First-principles data

Formula & Symmetry & Case & Theory & Result & lab value \\
\hline
Na$_{8}$SF$_{6}$ & R-3 & - & PET-MAD-S 1.6 (machine-learned potential) & E$_{form}$ -2.51 eV/atom & - \\
Cu$_{2}$NiSiO$_{4}$ & P2/m & uniaxial [001] strain of +0.8% & LAK & net magnetization 0.25 Bohr magnetons per atom & - \\
Fr2CuAgS3O & Cm & - & HISS & V/N 34.2 Å3/atom & - \\
NaScTi$_{2}$O$_{6}$ & R3 & - & r2SCAN & direction-averaged optical dielectric constant 5.134; zero-frequency electronic refractive index (directional average) 2.266; birefringence Δn (n$_{e}$ − n$_{o}$) -0.140 & - \\
Pb2AlTaO6 & Fm-3m & - & OFR2 & m$_{h}$* (harmonic average over directions) 0.449 m_0 & - \\
SiSe2 & Ibam & at 6 GPa & HSE06+D3(BJ) & theoretical electronic band gap 1.82 eV & SiSe2 (phase not stated) at ambient pressure: band gap 2.4 eV \\
CsK2Sb & Fm-3m & -1% biaxial strain in the (001) plane & DD-RSH-CAM & theoretical lowest direct bandgap 1.703 eV & unstrained CsK2Sb (Fm-3m): band gap 1.0 eV \\
K$_{3}$RbZnAs$_{2}$ & R3m & - & PBEsol & Debye temperature derived from elastic moduli 169.8 K & - \\
SrLaIr$_{4}$Ge$_{4}$ & Cmmm & - & r2SCAN & bulk modulus B 124 GPa & - \\
Sn$_{5}$PbSi$_{4}$Ge$_{2}$ & P1 & - & r2SCAN & mean interatomic distance between lead and its 4 nearest neighbouring atoms 2.726 Å & - \\
SnSi3 & Pmmn & -2.25% biaxial strain in the (010) plane, other dimensions held & PET-OMat-S (machine-learned potential) & wavenumber of the lowest-lying optical phonon at the Brillouin zone centre (negative if imaginary) 70.20 cm-1 & - \\
La$_{2}$NiSb & Amm2 & - & r2SCAN & E$_{form}$ -0.75 eV/atom & - \\